Calculated properties

missing oxygen atom with 2 added fluorine atoms near the interface of o-Hf$_{0.5}$Zr$_{0.5}$O$_{2}$(100) on a-Al$_{2}$O$_{3}$, 0.7 Å from interface 1 on the amorphous Al$_{2}$O$_{3}$ side by HISS (remark: one site in one model; a lower structure may be missing; not checked against measurements) => passivation energy gain relative to 2 free F atoms (positive = bound), for charge +2 both with and without the added atoms 6.05 eV, binding energy (positive if bound) relative to 2 free F atoms (Fermi level at the VBM of orthorhombic Hf0.5Zr0.5O2) 6.05 eV, binding energy (positive if bound) relative to 2 free F atoms (Fermi level at mid-gap of orthorhombic Hf0.5Zr0.5O2) 8.50 eV
O vacancy with added 2 F near the interface of nitrided SiO2 on the polar faces of 4H-SiC, 0.9 Å inside the nitrided a-SiO$_{2}$ layer from interface 1, the (0001) Si face of 4H-SiC by hybrid DFT (HSE06) (remark: one site in one model; not checked against measurements) => passivation energy gain relative to 2 free F atoms (positive = bound), for charge 0 both with and without the added atoms 10.74 eV, binding energy (positive if bound) relative to 2 free F atoms (Fermi level at the VBM of 4H-SiC) 10.25 eV, binding energy (positive if bound) relative to 2 free F atoms (Fermi level at mid-gap of 4H-SiC) 10.74 eV, binding energy (positive if bound) relative to 2 free F atoms (Fermi level at the CBM of 4H-SiC) 10.74 eV